First-principles data

## lanthanum diselenide (LaSe2) in No. 71, (010) biaxial strain, ε∥ = +2.25%, ε⊥ = 0
GGA-PBEsol results
energy relative to the unstrained structure: 9.005 meV/atom
average of the two in-plane principal stresses (tension taken as positive): 2.158 GPa

## CsAcSe2 in P63/mmc, +0.8% biaxial strain in the (11-20) plane
HSE06 hybrid DFT results
calculated bandgap energy: 3.30 eV

## ordered Sc0.5Al0.5N in No. 123, under an applied pressure of 6 GPa
sX-LDA results
calculated lowest direct bandgap: 1.526 eV

## FeB-type titanium monosilicide, -0.5% (001) biaxial strain
GGA-PBEsol results
electron-phonon resistivity at 300 K: 19.2 μΩ cm
lab value: unstrained TiSi (B27, Pnma): resistivity = 61 μΩ cm

## BaRu in No. 194
r2SCAN meta-GGA results
ρ: 6.655 g/cc
average nearest-neighbor distance ⟨dNN⟩: 2.841 Å
unit-cell edge length c: 4.690 Å
Ru-site bond length averaged over the 2 nearest neighbours: 2.345 Å

## MgBi2O6 in No. 12
SevenNet-l3i5 (machine-learned potential) results
volume per atom: 14.5 A^3/atom

## Rb3PSe4 in No. 217
BEEF-vdW results
electron effective mass m*: 0.41 m_0

## Mg4S2SeTe in Amm2
GGA-PBEsol results
min. optical phonon freq. at Γ (imag. as negative): 45.93 cm⁻¹
ε∞ (isotropic average): 4.771
long-wavelength refractive index n∞ averaged over polarisation directions: 2.184

## NaPd2H in No. 227
optB88-vdW results
remark: without LO-TO splitting
highest optical phonon frequency at Γ: 1329 cm⁻¹

## CdAl4P4S in No. 160
BEEF-vdW results
heat of formation: -0.66 eV atom⁻¹

## NaBaSb in No. 216
GGA-PBEsol results
min. optical phonon freq. at Γ (imag. as negative): 112.0 cm⁻¹
average lattice thermal conductivity at 300 K: 1.769 W m⁻¹ K⁻¹
average lattice thermal conductivity of the isotopically pure crystal at 300 K: 1.774 W m⁻¹ K⁻¹

## TaMoAs2 in No. 44
r2SCAN meta-GGA results
ρ: 10.55 g/cc
average nearest-neighbor distance ⟨dNN⟩: 2.579 Å
length of lattice vector a: 3.376 Å
length of lattice vector b: 3.430 Å
unit-cell edge length c: 11.60 Å
Mo-site bond length averaged over the 6 nearest neighbours: 2.574 Å

## Zr2N2O in No. 139
r2SCAN meta-GGA results
min. optical phonon freq. at Γ (imag. as negative): 168.1 cm⁻¹
ε∞ (isotropic average): 5.298
average lattice thermal conductivity at 300 K: 23.56 W m⁻¹ K⁻¹
κL perpendicular to c at 300 K: 27.77 W m⁻¹ K⁻¹
average lattice thermal conductivity of the isotopically pure crystal at 300 K: 23.91 W m⁻¹ K⁻¹
long-wavelength refractive index n∞ averaged over polarisation directions: 2.302

## Ca3SbBrCl2 in P4/mmm
r2SCAN+D4 results
static k value: 18.6

## CsRb3Sr2Ca2As4 in No. 42, under an applied pressure of 0.5 GPa
HSE06 hybrid DFT results
calculated bandgap energy: 1.78 eV

## CrCdInF6 in No. 149
LDA+U results
magnetic moment per atom: 0.33 Bohr magnetons per atom

## AgAl3As2Se2 in P-4m2
GGA-PBEsol results
min. optical phonon freq. at Γ (imag. as negative): 35.76 cm⁻¹

## V2Ni2GeSi in P4mm
r2SCAN meta-GGA results
c-axis resistivity–mean free path product: 7.063 10⁻¹⁶ Ω m²

## CdHg3TeSSe2 in No. 38
Stillinger-Weber (force field) results
remark: without LO-TO splitting
highest optical phonon frequency at Γ: 324 cm⁻¹

## PdNiCuSi in No. 119
MACE-MPA-0 (machine-learned potential) results
heat of formation: -0.33 eV atom⁻¹

## AuCoS2 in No. 194
r2SCAN meta-GGA results
electron effective mass m*: 0.54 m_0

## Al2BiSbO8 in No. 65
mBJ results
directional harmonic mean hole mass ⟨1/mh*⟩⁻¹: 1.786 m_0

## Mn2CoAl3 in No. 123
r2SCAN+SOC results
near-Fermi-level density of states (DOS, window half-width ≈ 0.2 eV): 0.399 states/eV per atom
highest spin moment of any atom: 2.872 Bohr magnetons
magnitude of the largest atomic orbital magnetic moment: 0.014 Bohr magnetons

## FeCoNi2 in P4/mmm
DFT-LDA results
remark: without LO-TO splitting
highest optical phonon frequency at Γ: 297 cm⁻¹